Computed values

Within DFT (r2SCAN), tetragonal CePu<sub>2</sub>PN<sub>5</sub> (space group I4/mcm) is found to have a magnetic moment of 1.11 μB per atom.